Relaxed structures from a DFT study of these cases:
- an O vacancy with added NH near the interface of amorphous HfO2 on amorphous SiO2
- an O vacancy near the interface of amorphous HfO2 on amorphous SiO2

They can include metastable forms and reference structures, such as a clean host or a free molecule. Learned potentials proposed many of the starting structures, and made any amorphous part.

A periodic cell (HHf40NO149Si35, charge +2), relaxed in r2SCAN:
226
Lattice="11 0 0 0 11 0 0 0 24.3671" pbc="T T T"
O 7.011 3.683 0.088
Hf 8.03 7.369 0.111
Si 7.988 2.379 0.183
Hf 3.284 10.731 0.232
O 0.811 8.641 0.49
O 1.191 3.289 0.594
O 7.044 1.25 0.949
Hf 4.346 7.592 0.88
O 9.296 2.827 1.085
Hf 10.578 4.637 1.121
O 6.25 8.037 1.231
Hf 10.773 10.256 1.224
O 1.559 0.235 1.287
O 9.051 8.73 1.375
O 8.719 5.847 1.47
Hf 7.261 10.092 1.47
O 3.953 0.867 1.884
O 3.397 9.259 1.872
O 9.086 0.157 1.978
Hf 2.21 2.069 2.052
O 0.645 5.859 2.301
O 4.128 3.371 2.53
O 3.455 6.699 2.462
Hf 5.638 1.955 2.684
O 0.221 1.593 2.928
O 0.217 9.108 2.946
O 5.824 10.792 2.916
O 7.369 3.015 2.979
Hf 9.217 1.904 3.091
O 9.806 4.14 3.236
Hf 7.899 4.987 3.174
Hf 1.658 7.636 3.197
O 7.563 9.155 3.286
Hf 9.35 8.287 3.397
O 1.501 3.435 3.516
Hf 3.71 10.443 3.499
O 5.984 5.515 3.62
Hf 4.024 5.098 3.659
O 2.522 0.982 3.928
O 8.171 0.604 4.347
Hf 0.351 5.029 4.325
O 8.361 6.666 4.305
O 10.938 7.126 4.418
O 2.76 8.749 4.475
O 5.354 1.703 4.616
O 2.201 5.963 4.576
Hf 6.672 10.109 4.827
Hf 1.111 1.934 5.02
O 9.998 2.309 5.166
O 4.683 10.195 5.221
O 3.865 3.886 5.315
O 9.28 9.098 5.297
O 7.642 4.433 5.433
O 6.154 8.184 5.426
O 4.492 6.293 5.566
O 0.283 0.127 5.668
Hf 6.564 6.23 5.681
O 1.29 3.89 5.822
O 10.19 5.303 6.031
Hf 9.199 0.325 6.064
Hf 4.145 8.385 6.125
Hf 9.852 7.33 6.216
Hf 4.459 2.204 6.33
O 2.434 1.638 6.619
Hf 9.074 3.608 6.55
Hf 2.814 5.194 6.588
O 7.297 10.648 6.68
O 8.068 6.809 7.042
O 0.484 8.053 7.13
O 8.392 1.824 7.151
Hf 0.833 10.094 7.254
O 2.779 9.709 7.372
O 4.892 0.561 7.528
O 3.212 7.032 7.466
O 5.93 2.886 7.574
O 9.799 10.298 7.757
O 0.053 3.113 7.863
O 3.44 3.701 7.925
O 5.107 8.755 7.893
O 1.279 5.539 7.995
O 5.853 5.772 8.046
Hf 6.774 0.974 8.216
Hf 1.862 2.255 8.51
O 8.834 4.25 8.463
O 0.844 0.518 8.684
Hf 1.711 7.436 8.779
Hf 7.799 6.036 8.918
Hf 4.051 10.332 8.954
Hf 5.127 4.009 9.23
Hf 10.84 4.66 9.19
O 9.801 6.511 9.255
Hf 4.929 7.362 9.33
O 3.34 1.274 9.48
O 8.438 1.119 9.627
O 0.462 8.973 9.568
O 6.12 10.446 9.587
O 3.216 8.484 9.673
Hf 10.071 10.817 9.733
O 6.97 7.587 9.816
O 3.821 5.782 9.91
O 5.978 2.207 10.031
O 1.368 3.543 10.223
O 6.897 4.632 10.175
O 1.092 6.297 10.474
Hf 7.975 2.9 10.56
O 9.07 9.251 10.661
O 9.832 3.756 10.874
Hf 10.45 7.712 10.857
O 3.988 3.632 10.982
Hf 7.056 9.357 11.013
O 10.799 0.931 11.133
O 3.898 10.578 11.232
O 5.145 8.32 11.276
Hf 4.185 1.665 11.392
Hf 2.608 5.07 11.44
Hf 0.265 2.638 11.888
H 9.17 5.48 11.984
N 9.068 6.495 12.022
O 7.374 10.909 12.147
Si 4.184 9.295 12.178
O 2.355 1.91 12.312
O 7.859 2.454 12.427
O 0.308 7.939 12.593
O 5.438 1.569 12.878
O 1.012 4.386 12.94
Si 7.005 1.2 13.042
O 3.491 5.902 12.979
O 7.297 8.214 13.006
O 2.933 8.691 12.998
O 5.236 9.755 13.359
Si 8.396 7.078 13.479
Si 1.845 1.445 13.826
O 0.315 1.929 13.755
O 1.996 10.872 13.949
O 9.628 4.226 14.214
Si 0.065 7.657 14.167
Si 6.153 8.688 14.151
O 7.685 5.926 14.344
Si 0.238 4.604 14.408
Si 4.323 6.042 14.359
O 5.338 7.329 14.372
O 9.47 7.867 14.399
Si 2.343 9.377 14.366
O 7.419 0.929 14.572
O 5.082 4.621 14.582
O 0.44 6.182 14.647
O 2.793 2.188 14.873
O 1.008 8.691 14.946
Si 8.408 4.739 15.198
O 7.023 9.403 15.306
O 3.443 9.342 15.544
O 7.219 3.774 15.749
O 3.458 6.294 15.721
O 0.693 3.898 15.778
Si 7.646 10.875 15.757
Si 5.599 3.91 15.959
O 9.195 10.939 16.24
O 4.931 2.461 16.262
Si 3.378 2.021 16.374
O 9.2 5.334 16.462
O 0.285 1.474 16.835
O 3.065 0.532 16.889
Si 3.362 9.965 17.041
O 6.817 0.305 17.064
Si 0.876 2.985 17.101
O 5.07 4.841 17.195
Si 4.188 6.216 17.18
O 2.48 2.959 17.346
Si 9.993 0.69 17.447
O 5.284 7.386 17.417
O 4.753 9.876 17.773
O 2.356 9.082 17.942
Si 8.924 5.716 18.003
O 7.587 6.551 18.107
O 9.142 1.84 18.249
Si 6.173 10.396 18.214
O 3.079 6.485 18.327
O 0.14 3.522 18.448
O 10.165 6.598 18.507
Si 6.435 7.537 18.549
O 7.023 9.05 18.532
O 10.36 10.59 18.58
O 8.698 4.374 18.864
Si 2.589 7.885 19.023
Si 9.689 3.128 19.084
O 5.997 0.284 19.527
O 1.207 7.612 19.746
Si 10.663 7.253 19.883
O 5.909 7.123 20.033
Si 9.904 10.224 20.093
O 3.64 8.376 20.175
O 9.871 8.62 20.253
O 8.446 10.803 20.467
Si 7.037 0.546 20.708
O 9.707 2.867 20.701
O 7.218 2.135 20.822
O 10.449 6.167 21.079
Si 4.731 7.56 21.056
O 10.971 10.912 21.112
Si 8.387 2.874 21.646
O 3.953 6.287 21.694
O 7.849 4.345 22.046
O 6.346 0.011 22.061
O 5.417 8.51 22.212
Si 0.447 0.331 22.582
O 0.995 1.872 22.617
Si 10.668 6.575 22.629
O 1.053 7.483 22.555
O 5.209 4.22 22.65
O 2.601 4.112 22.792
Si 3.887 5.143 22.854
O 1.747 10.278 22.947
Si 6.121 9.744 22.995
O 8.559 2.055 23.06
Si 6.688 4.627 23.149
O 9.443 7.456 23.153
Si 1.96 2.819 23.531
Si 1.621 8.646 23.479
O 6.757 6.161 23.578
O 10.786 5.335 23.68
O 3.206 8.603 23.826
O 7.489 9.35 23.788
O 10.424 10.98 23.758
O 3.055 1.801 24.182
O 3.944 5.915 24.273
O 5.239 10.262 24.285

A periodic cell (HHf40NO149Si35, charge +2), relaxed in r2SCAN:
226
Lattice="11 0 0 0 11 0 0 0 24.3671" pbc="T T T"
O 7.019 3.662 0.098
Hf 8.019 7.356 0.124
Si 7.987 2.35 0.169
Hf 3.258 10.732 0.221
O 0.744 8.639 0.482
O 1.154 3.264 0.601
O 7.034 1.228 0.937
Hf 4.324 7.607 0.875
O 9.307 2.795 1.055
Hf 10.577 4.651 1.125
O 6.237 8.042 1.245
O 1.55 0.225 1.295
Hf 10.765 10.254 1.269
O 8.716 5.797 1.425
O 9.027 8.69 1.431
Hf 7.275 10.075 1.498
O 3.952 0.87 1.863
O 3.392 9.264 1.871
O 9.067 0.145 1.998
Hf 2.2 2.068 2.058
O 0.634 5.884 2.323
O 4.165 3.368 2.496
O 3.449 6.718 2.468
Hf 5.657 1.95 2.651
O 5.826 10.8 2.913
O 0.226 1.562 2.977
O 7.386 3.001 2.955
O 0.225 9.101 2.985
Hf 9.258 1.907 3.093
Hf 7.893 4.964 3.13
O 9.822 4.146 3.224
Hf 1.665 7.633 3.247
O 7.59 9.208 3.358
O 1.574 3.49 3.486
O 5.987 5.524 3.546
Hf 9.364 8.305 3.498
Hf 3.719 10.451 3.492
Hf 4.041 5.086 3.609
O 2.548 1.001 3.919
Hf 0.372 5.027 4.342
O 8.328 6.663 4.264
O 8.229 0.63 4.385
O 10.945 7.115 4.497
O 2.8 8.76 4.492
O 5.444 1.708 4.618
O 2.234 5.985 4.594
Hf 6.678 10.21 4.855
Hf 1.139 1.98 4.999
O 10.02 2.38 5.196
O 4.683 10.253 5.232
O 3.96 3.921 5.295
O 7.619 4.438 5.405
O 9.326 9.062 5.411
O 6.195 8.269 5.454
O 4.569 6.344 5.564
Hf 6.648 6.306 5.62
O 0.321 0.189 5.71
O 1.366 3.903 5.815
Hf 9.243 0.369 6.11
O 10.203 5.293 6.065
Hf 4.2 8.437 6.129
Hf 4.559 2.254 6.32
Hf 9.914 7.316 6.379
Hf 2.907 5.243 6.544
O 2.533 1.661 6.579
Hf 9.034 3.662 6.554
O 7.333 10.714 6.715
O 8.06 6.778 7.08
O 0.604 8.15 7.107
O 8.462 1.86 7.212
Hf 0.894 10.176 7.297
O 2.838 9.77 7.395
O 3.344 7.058 7.514
O 4.949 0.634 7.558
O 6.011 2.939 7.627
O 9.863 10.381 7.818
O 0.14 3.123 7.875
O 3.532 3.758 7.912
O 1.349 5.603 7.866
O 5.159 8.842 7.912
O 5.918 5.801 8.227
Hf 6.833 1.039 8.256
Hf 1.976 2.312 8.43
O 8.896 4.31 8.506
Hf 1.769 7.492 8.726
O 0.937 0.59 8.763
O 9.965 6.667 8.912
Hf 4.104 10.414 8.978
Hf 10.94 4.723 9.076
Hf 7.891 6.087 9.084
Hf 5.179 4.07 9.283
Hf 4.959 7.425 9.322
O 3.411 1.37 9.531
O 0.508 9.043 9.573
O 6.178 10.528 9.603
O 8.509 1.192 9.694
O 6.997 7.748 9.75
O 3.241 8.553 9.672
Hf 10.164 10.888 9.788
O 3.883 5.832 9.948
O 6.037 2.257 10.126
O 1.507 3.597 10.131
O 6.959 4.625 10.245
O 1.119 6.263 10.308
Hf 8.075 2.958 10.624
Hf 10.445 7.701 10.717
O 9.131 9.347 10.675
O 9.971 3.764 10.845
Hf 7.105 9.438 11.005
O 4.003 3.709 11.106
O 10.808 0.938 11.313
O 5.151 8.393 11.282
O 4.033 10.674 11.261
Hf 4.286 1.743 11.441
N 8.711 6.618 11.369
Hf 2.667 5.213 11.463
Hf 0.493 2.691 11.669
Si 4.204 9.369 12.204
O 7.388 10.949 12.218
O 2.393 1.773 12.391
O 0.418 7.445 12.396
O 8.025 2.493 12.553
O 1.169 4.368 12.831
O 7.216 8.166 12.888
O 2.814 8.935 12.9
O 5.538 1.674 12.954
O 3.513 6.106 13.016
Si 8.312 6.938 13.009
Si 7.084 1.245 13.117
O 5.214 9.712 13.461
H 9.082 3.202 13.695
O 0.392 2.361 13.816
Si 1.752 1.403 13.867
O 7.728 5.688 13.872
Si 0.03 7.275 13.948
O 9.437 7.613 13.962
O 1.349 10.857 13.965
Si 6.23 8.666 14.15
O 9.498 3.871 14.319
Si 0.334 4.167 14.331
Si 2.034 9.414 14.26
Si 4.317 6.125 14.417
O 0.187 5.796 14.528
O 5.458 7.307 14.534
O 7.526 0.97 14.643
O 4.957 4.634 14.597
O 0.909 8.368 14.738
O 2.782 1.873 14.978
Si 8.282 4.799 15.108
O 7.218 9.386 15.204
O 3.108 9.573 15.438
O 7.125 3.868 15.728
Si 7.83 10.826 15.734
O 3.437 6.376 15.771
O 0.671 3.826 15.878
Si 5.503 3.908 15.951
O 9.405 10.892 16.137
O 4.949 2.411 16.227
O 9.044 5.565 16.277
Si 3.422 1.93 16.471
O 0.437 1.382 16.895
Si 3.414 9.957 16.97
O 7.118 0.173 17.128
O 3.186 0.53 17.208
Si 0.951 2.916 17.185
O 4.954 4.779 17.21
O 4.982 9.796 17.195
Si 4.095 6.164 17.253
Si 10.102 0.609 17.43
O 2.56 2.974 17.356
O 5.192 7.288 17.614
Si 8.909 5.726 17.897
O 2.559 9.026 17.954
Si 6.206 10.278 18.094
O 9.221 1.772 18.166
O 7.543 6.459 18.195
O 2.956 6.387 18.38
O 0.221 3.415 18.542
O 10.152 6.578 18.451
O 8.764 4.291 18.597
O 6.942 8.937 18.62
O 10.386 10.508 18.58
Si 6.391 7.421 18.684
Si 9.7 3.066 19.027
Si 2.593 7.838 19.057
O 5.86 0.176 19.384
O 1.147 7.716 19.698
Si 10.626 7.247 19.845
Si 9.827 10.181 20.074
O 5.924 7.006 20.179
O 3.659 8.288 20.209
O 9.774 8.575 20.228
O 8.347 10.774 20.311
Si 6.907 0.453 20.584
O 9.559 2.846 20.634
O 7.083 2.04 20.765
O 10.453 6.156 21.043
Si 4.708 7.473 21.146
O 10.825 10.885 21.149
Si 8.243 2.805 21.59
O 3.878 6.219 21.734
O 6.261 10.862 21.934
O 7.711 4.277 21.988
O 5.371 8.403 22.323
O 1.011 7.495 22.536
Si 0.361 0.314 22.602
O 0.915 1.856 22.612
Si 10.643 6.562 22.606
O 5.142 4.178 22.739
O 2.53 4.089 22.808
Si 3.82 5.102 22.915
O 1.676 10.274 22.932
O 8.473 2.013 23.012
Si 6.094 9.695 23.002
O 9.397 7.421 23.124
Si 6.639 4.596 23.172
Si 1.893 2.787 23.53
Si 1.563 8.651 23.48
O 6.742 6.129 23.599
O 10.786 5.333 23.668
O 3.147 8.611 23.834
O 7.476 9.347 23.792
O 10.371 10.984 23.808
O 3.009 1.779 24.15
O 3.881 5.907 24.312
O 5.208 10.264 24.257

A periodic cell (HHf40NO149Si35, charge +2), relaxed in r2SCAN:
226
Lattice="11 0 0 0 11 0 0 0 24.3671" pbc="T T T"
O 6.987 3.702 0.059
Hf 8.029 7.37 0.08
Si 7.952 2.389 0.164
Hf 3.252 10.777 0.207
O 1.173 3.261 0.547
O 0.745 8.69 0.458
O 6.998 1.272 0.938
Hf 4.333 7.637 0.859
O 9.286 2.827 1.034
Hf 10.622 4.656 1.111
O 6.251 8.027 1.218
Hf 10.769 10.323 1.222
O 1.558 0.282 1.256
O 8.734 5.825 1.389
O 9.035 8.731 1.363
Hf 7.252 10.1 1.452
O 9.05 0.174 1.943
O 3.943 0.898 1.852
O 3.331 9.263 1.89
Hf 2.203 2.124 2.05
O 0.67 5.93 2.26
O 3.48 6.725 2.45
O 4.208 3.392 2.472
Hf 5.667 1.969 2.64
O 7.388 3.037 2.943
O 0.229 9.17 2.926
O 5.806 10.803 2.892
O 0.223 1.582 2.978
Hf 9.269 1.925 3.045
Hf 7.924 4.993 3.082
O 9.844 4.174 3.194
Hf 1.688 7.704 3.159
O 7.58 9.221 3.288
O 1.641 3.575 3.392
Hf 9.368 8.349 3.382
Hf 3.704 10.483 3.481
Hf 4.023 5.091 3.605
O 6.005 5.519 3.557
O 2.574 1.061 3.945
O 8.355 6.7 4.211
O 8.208 0.662 4.339
Hf 0.433 5.063 4.281
O 10.964 7.179 4.386
O 2.766 8.791 4.482
O 5.432 1.696 4.608
O 2.24 6.041 4.58
Hf 6.674 10.197 4.8
Hf 1.134 2.059 4.965
O 10.009 2.39 5.175
O 4.677 10.231 5.207
O 3.92 3.912 5.299
O 9.314 9.15 5.301
O 7.652 4.462 5.414
O 6.186 8.252 5.378
O 4.556 6.322 5.521
Hf 6.627 6.293 5.545
O 0.298 0.254 5.712
O 1.311 3.932 5.815
O 10.221 5.364 5.971
Hf 9.214 0.437 6.056
Hf 4.193 8.391 6.067
Hf 9.915 7.39 6.179
Hf 4.487 2.215 6.269
Hf 9.11 3.708 6.498
Hf 2.83 5.213 6.524
O 2.449 1.658 6.641
O 7.331 10.721 6.658
O 8.117 6.83 6.98
O 0.467 8.219 7.138
O 8.431 1.923 7.196
Hf 0.856 10.258 7.3
O 4.879 0.584 7.493
O 3.324 7.032 7.461
O 2.74 9.637 7.457
O 5.927 2.908 7.559
O 5.151 8.82 7.824
O 9.834 10.462 7.828
O 1.282 5.713 7.95
O 3.467 3.802 7.956
O 0.166 3.16 8.089
O 5.928 5.808 8.09
Hf 6.769 1.012 8.167
O 9.02 4.377 8.432
Hf 1.962 2.361 8.484
Hf 1.824 7.625 8.663
O 0.929 0.606 8.83
Hf 7.856 6.041 8.852
Hf 4.068 10.392 8.942
Hf 5.257 4.032 9.228
Hf 10.977 4.803 9.168
O 9.833 6.667 9.286
Hf 5.072 7.457 9.263
O 3.42 1.348 9.49
O 8.279 0.939 9.602
O 0.556 9.135 9.597
O 6.094 10.455 9.551
Hf 10.107 0.011 9.726
O 3.334 8.518 9.704
O 7.119 7.637 9.799
O 4.034 5.854 9.937
O 6.069 2.226 10.07
O 7.084 4.561 10.112
O 1.445 3.77 10.362
O 1.242 6.513 10.427
Hf 8.166 2.781 10.59
Hf 10.533 7.817 10.733
O 9.217 9.409 10.736
O 10.21 1.725 10.828
Hf 7.146 9.449 10.928
O 4.072 3.685 10.975
O 9.844 4.221 11.109
O 5.276 8.387 11.234
O 3.93 10.63 11.214
Hf 2.785 5.227 11.313
Hf 4.27 1.721 11.368
H 9.664 5.058 11.658
Hf 0.372 2.849 11.984
Si 4.216 9.298 12.081
O 7.304 10.905 12.202
O 2.362 1.952 12.258
N 9.52 6.643 12.255
O 7.847 2.453 12.443
O 10.885 7.209 12.708
O 2.908 8.611 12.777
O 5.425 1.6 12.94
O 3.437 5.887 13.047
O 7.313 8.188 12.953
Si 6.986 1.217 13.09
O 0.817 4.361 13.264
O 5.146 9.707 13.378
Si 8.409 7.101 13.506
O 0.301 1.671 13.589
Si 1.867 1.352 13.736
O 2.179 10.8 13.809
O 7.655 5.829 14.13
Si 6.137 8.653 14.086
Si 2.361 9.266 14.177
O 5.361 7.276 14.337
Si 4.319 6.014 14.4
Si 10.918 7.47 14.388
O 7.432 0.935 14.609
O 9.555 4.139 14.572
O 5.034 4.571 14.606
O 9.367 7.847 14.597
O 0.922 8.67 14.579
Si 0.135 4.539 14.739
O 2.684 2.133 14.861
O 0.337 6.12 15.101
O 7.005 9.374 15.235
Si 8.248 4.803 15.265
O 3.327 9.082 15.441
Si 7.639 10.817 15.741
O 7.135 3.767 15.801
O 3.538 6.29 15.806
O 0.65 3.752 16.03
Si 5.517 3.808 15.965
O 4.927 2.313 16.135
O 9.194 10.814 16.21
Si 3.39 1.861 16.296
O 8.754 5.721 16.484
O 3.177 0.331 16.698
O 0.336 1.244 16.876
Si 3.386 9.769 16.912
O 6.814 0.194 17.067
Si 0.94 2.727 17.245
O 4.92 4.615 17.248
Si 4.283 6.115 17.254
Si 9.998 0.505 17.449
O 2.548 2.694 17.397
O 5.597 7.046 17.444
O 4.82 9.575 17.562
O 2.359 9.033 17.909
Si 8.935 5.686 18.082
Si 6.157 10.211 18.15
O 9.166 1.655 18.254
O 3.233 6.535 18.405
O 10.294 6.455 18.467
O 7.074 8.925 18.508
O 0.274 3.181 18.647
O 8.85 4.176 18.597
O 10.311 10.385 18.571
Si 6.524 7.413 18.723
O 7.762 6.439 18.831
Si 9.727 2.937 19.087
Si 2.609 7.901 19.055
O 5.889 0.07 19.475
O 1.22 7.574 19.726
Si 10.691 7.16 19.865
O 5.783 7.182 20.132
Si 9.832 10.097 20.097
O 3.567 8.475 20.248
O 9.849 8.492 20.257
O 8.351 10.656 20.433
Si 6.938 0.41 20.645
O 7.128 2.003 20.727
O 9.594 2.783 20.698
O 10.495 6.087 21.072
Si 4.612 7.605 21.14
O 10.864 10.863 21.1
Si 8.245 2.782 21.596
O 3.815 6.317 21.707
O 7.712 4.262 21.95
O 6.238 10.946 22.021
O 5.327 8.473 22.333
Si 0.389 0.335 22.545
O 0.951 1.874 22.547
O 1.031 7.513 22.531
Si 10.674 6.567 22.609
O 5.136 4.256 22.651
O 2.538 4.13 22.776
Si 3.81 5.168 22.864
O 1.696 10.3 22.9
O 8.432 2.002 23.024
Si 6.076 9.729 23.03
Si 6.635 4.628 23.113
O 9.425 7.433 23.101
Si 1.925 2.801 23.474
O 6.768 6.162 23.523
Si 1.571 8.685 23.461
O 10.819 5.349 23.673
O 10.389 0.029 23.75
O 3.152 8.653 23.831
O 7.478 9.36 23.765
O 3.054 1.792 24.071
O 3.9 5.952 24.273
O 5.228 10.25 24.338

A periodic cell (HHf40NO149Si35, charge +2), relaxed in r2SCAN:
226
Lattice="11 0 0 0 11 0 0 0 24.3671" pbc="T T T"
O 7.005 3.718 0.08
Hf 8.051 7.378 0.091
Si 7.966 2.4 0.18
Hf 3.292 10.774 0.185
O 1.207 3.271 0.534
O 0.776 8.72 0.47
O 7.003 1.276 0.926
Hf 4.359 7.635 0.858
O 9.302 2.835 1.043
Hf 10.637 4.64 1.108
O 1.615 0.277 1.24
O 6.276 8.031 1.223
O 9.051 8.747 1.348
Hf 10.806 10.365 1.262
O 8.756 5.843 1.412
Hf 7.264 10.094 1.439
O 3.985 0.893 1.826
O 9.046 0.176 1.929
O 3.368 9.259 1.869
Hf 2.243 2.12 2.02
O 0.695 5.906 2.247
O 3.492 6.72 2.441
O 4.212 3.386 2.467
Hf 5.681 1.964 2.627
O 0.223 1.525 2.914
O 7.401 3.032 2.936
O 0.238 9.153 2.926
O 5.826 10.791 2.882
Hf 9.277 1.912 3.045
Hf 7.935 4.987 3.098
Hf 1.689 7.678 3.146
O 9.854 4.163 3.192
O 7.59 9.199 3.276
O 1.623 3.535 3.377
Hf 9.373 8.318 3.351
Hf 3.728 10.472 3.457
Hf 4.038 5.091 3.606
O 6.016 5.522 3.556
O 2.59 1.046 3.892
O 8.373 6.689 4.237
O 8.21 0.634 4.323
Hf 0.439 5.032 4.277
O 10.969 7.141 4.358
O 2.763 8.781 4.465
O 5.447 1.682 4.588
O 2.245 6.01 4.567
Hf 6.683 10.173 4.792
Hf 1.152 2.026 4.923
O 10.03 2.354 5.136
O 4.685 10.22 5.194
O 3.938 3.898 5.288
O 9.346 9.126 5.259
O 7.659 4.449 5.388
O 6.183 8.23 5.371
O 4.545 6.311 5.508
O 0.323 0.204 5.612
Hf 6.608 6.277 5.558
O 1.316 3.9 5.806
Hf 9.242 0.373 6.02
O 10.227 5.327 5.975
Hf 9.9 7.349 6.142
Hf 4.175 8.383 6.055
Hf 4.519 2.197 6.255
Hf 9.102 3.657 6.47
Hf 2.814 5.174 6.52
O 2.486 1.63 6.564
O 7.348 10.675 6.651
O 8.115 6.833 6.98
O 8.451 1.86 7.141
O 0.496 8.084 7.126
Hf 0.88 10.136 7.148
O 3.256 7.026 7.411
O 2.802 9.672 7.369
O 4.94 0.583 7.512
O 5.987 2.89 7.522
O 9.867 10.318 7.717
O 5.157 8.78 7.827
O 3.479 3.713 7.906
O 0.107 3.055 8.043
O 1.31 5.573 8.034
O 5.891 5.783 8.019
Hf 6.839 0.981 8.176
Hf 1.926 2.261 8.409
O 8.92 4.315 8.388
O 0.936 0.486 8.637
Hf 1.788 7.492 8.709
Hf 7.822 6.017 8.821
Hf 4.083 10.358 8.901
Hf 5.214 3.993 9.141
Hf 10.89 4.643 9.192
Hf 5.027 7.41 9.247
O 9.778 6.513 9.38
O 3.367 1.286 9.476
O 8.501 1.105 9.624
O 0.527 8.996 9.605
O 6.177 10.43 9.553
O 3.299 8.491 9.657
Hf 10.157 10.826 9.669
O 3.927 5.813 9.835
O 7.053 7.573 9.798
O 6.038 2.185 9.993
O 6.975 4.604 10.116
O 1.465 3.645 10.314
O 1.195 6.416 10.505
Hf 8.028 2.878 10.567
O 9.136 9.26 10.633
Hf 10.496 7.722 10.77
O 4.106 3.651 10.918
O 9.894 3.7 10.858
Hf 7.11 9.362 10.959
O 10.893 0.905 11.125
O 5.216 8.309 11.245
O 3.959 10.59 11.195
Hf 4.256 1.682 11.337
Hf 2.767 5.132 11.254
Hf 0.348 2.606 11.827
Si 4.216 9.28 12.103
O 7.399 10.855 12.175
O 2.441 1.996 12.329
O 7.886 2.41 12.426
N 9.719 6.626 12.481
H 10.945 5.208 12.66
O 10.938 7.557 12.81
O 5.465 1.537 12.861
O 2.897 8.709 12.877
Si 7.027 1.163 13.042
O 0.594 4.546 13.044
O 3.428 5.836 12.984
O 7.378 8.15 13.024
O 5.228 9.69 13.336
Si 8.508 7.128 13.642
O 0.402 2.024 13.745
Si 1.914 1.486 13.823
O 2.014 10.897 13.916
Si 6.158 8.625 14.11
O 7.725 5.879 14.282
O 5.335 7.261 14.318
Si 2.371 9.385 14.275
Si 4.279 6.004 14.353
O 9.508 4.03 14.472
Si 10.967 7.569 14.497
O 7.414 0.904 14.584
O 5.01 4.575 14.626
Si 0.041 4.522 14.688
O 9.409 7.918 14.758
O 1.034 8.676 14.843
O 2.817 2.213 14.913
O 0.306 6.1 14.997
Si 8.291 4.726 15.295
O 6.985 9.365 15.286
O 3.447 9.289 15.465
O 3.415 6.309 15.707
Si 7.629 10.827 15.751
O 0.699 3.787 15.921
O 7.11 3.801 15.866
Si 5.493 3.885 16.024
O 9.184 10.88 16.233
O 4.918 2.402 16.332
Si 3.37 1.959 16.414
O 9.086 5.404 16.511
O 3.028 0.452 16.814
O 0.284 1.358 16.915
Si 3.357 9.899 16.972
O 6.823 0.259 17.071
Si 0.883 2.846 17.233
O 4.912 4.797 17.24
Si 4.101 6.207 17.191
O 2.485 2.836 17.448
O 5.237 7.336 17.426
Si 9.945 0.611 17.477
O 4.745 9.835 17.704
O 2.333 9.04 17.865
Si 8.865 5.701 18.076
O 9.11 1.794 18.245
O 7.498 6.468 18.228
Si 6.147 10.354 18.206
O 2.988 6.483 18.328
O 10.102 6.606 18.537
O 6.982 9.002 18.533
O 0.148 3.407 18.557
Si 6.364 7.503 18.584
O 10.258 10.503 18.612
O 8.708 4.321 18.879
Si 2.529 7.9 19.013
Si 9.66 3.055 19.122
O 5.928 0.241 19.513
O 1.129 7.703 19.718
Si 10.612 7.262 19.913
O 5.824 7.121 20.058
Si 9.813 10.19 20.143
O 3.582 8.4 20.154
O 9.776 8.588 20.324
O 8.353 10.776 20.492
Si 6.947 0.531 20.712
O 9.646 2.788 20.726
O 7.139 2.12 20.802
O 10.482 6.145 21.083
Si 4.651 7.582 21.069
O 10.889 10.907 21.123
Si 8.31 2.843 21.646
O 3.867 6.312 21.685
O 7.811 4.33 22.02
O 6.24 0.016 22.064
O 5.359 8.517 22.214
O 0.993 1.889 22.545
Si 0.425 0.355 22.569
O 5.189 4.263 22.636
Si 10.697 6.574 22.631
O 1.061 7.507 22.552
O 2.584 4.135 22.757
Si 3.858 5.171 22.849
O 1.727 10.304 22.898
O 8.478 2.025 23.05
Si 6.097 9.732 22.997
Si 6.671 4.654 23.137
O 9.458 7.445 23.131
Si 1.967 2.816 23.467
O 6.761 6.191 23.542
Si 1.598 8.692 23.472
O 10.832 5.334 23.667
O 7.493 9.348 23.734
O 10.433 0.056 23.78
O 3.184 8.646 23.815
O 3.092 1.804 24.068
O 3.931 5.953 24.259
O 5.254 10.21 24.326
